Computed values

1. ErNiSb (F-43m), on the lattice of ErNiBi: PET-OMat-S (machine-learned potential) bulk modulus 70 GPa
2. Rh₅Ni (Cmmm, No. 65): GGA-PBEsol bulk modulus 282 GPa